Simulation summary

PBEsol predicts that the (001) surface of Cr3C (Pnma) (11.2 Å film) has a work function of 4.62 eV.

r2SCAN predicts that Sc3AlO6 (C2/m) has a calculated widest gap near the Fermi level of 3.720 eV and a calculated gap between filled and empty levels of 3.720 eV.

r2SCAN predicts that V_Al^{0} in ZrPtCuAl (F-43m) (32 atoms per supercell) has a density of states within about 0.4 eV of the Fermi level of 0.450 states/eV per atom.

optPBE-vdW gives Ni_Se^{0} (next to 2 Ni and 2 Pd) in Pd2NiSe4 (Imma) (28 atoms per supercell) a density of states within about 0.4 eV of the Fermi level of 0.581 states/eV per atom.

LDA predicts that a 2D form of VSe2H has an ionization energy of 6.10 eV.

AM05 predicts that LaInZnTe3 (P2_1/m) (remark: doubtful: it includes the strain energy of another functional's geometry) has a formation energy of -0.74 eV per atom.

BEEF-vdW gives LaPd3RhHg (R3m) a calculated band gap of 0.00 eV.

SevenNet-0 (machine-learned potential) gives Br_S (site 1 of 3) in LiBa2AlS4 (P2_1/m) (1/16 substitution) a substitution energy of -0.12 eV.